VSnS3Se (P3m1), -3.6% uniaxial strain along [1-100], other dimensions held by PBE+D3(BJ) (remark: doubtful) -> D(E) averaged from about 0.2 eV below to about 0.2 eV above E_F 0.319 states/eV per atom, spin polarization near E_F 71.74 %
YFeAl (Amm2) by PBE -> maximum local spin moment 2.040 μB